At the PET-MAD-S 1.6 (machine-learned potential) level, ordered SrIn0.5Ga1.5S4 (space group P222) shows a bulk modulus K of 38 GPa.

According to PBEsol, Cs2OsCl5Br (space group I4mm) has a bulk modulus K of 12 GPa.